tungsten semicarbide (P-31m, #162), point defect Na_W, 1 in 18 by N12 => energy of substitution 2.5 eV
strontium lanthanum rhodium antimonide (Sr2LaRh4Sb3) (C222, #21), point defect Ni_Rh (site 1 of 3), 1 in 12 by HSE06 => energy of substitution 0.7 eV
famatinite-type Cu3AsSe4, point defect Ca_Cu (site 1 of 2), 1 in 12 by GGA-PBEsol => energy of substitution -2.3 eV
C40 chromium disilicide, point defect Nb_Si, 1 in 18 by SCAN+rVV10 (remark: doubtful: it includes the strain energy of another functional's geometry) => energy of substitution 2.3 eV
intermetallic Ca3Ag2Al9 (C2/m, #12), point defect Ge_Al (8-fold site), 1 in 18 by LDA (remark: doubtful: it includes the strain energy of another functional's geometry) => energy of substitution 0.2 eV
cubic Nb3Ir intermetallic (Pm-3n, no. 223), Bi dopant on an Ir site, 1 in 8 by optB86b-vdW (remark: doubtful: it includes the strain energy of another functional's geometry) => energy of substitution 2.5 eV
YSc2Pd4Zn (R-3m), Lu substituting for Y, 1 in 4 by PET-OMAD-S (machine-learned potential) => energy of substitution -0.2 eV
alpha-zinc phosphide, point defect W_Zn (site 1 of 3), 1 in 24 by PET-MAD-S 1.6 (machine-learned potential) => energy of substitution 2.4 eV